{"formula": "orthorhombic BaGa2SiIn", "sg": "#42", "xc": "DFT-r2SCAN", "remark": "doubtful: it includes the strain energy of another functional's geometry", "enthalpy of mixing ΔH_mix from the I4mm end members BaGa3In and BaSi3In [meV per atom]": -19.11}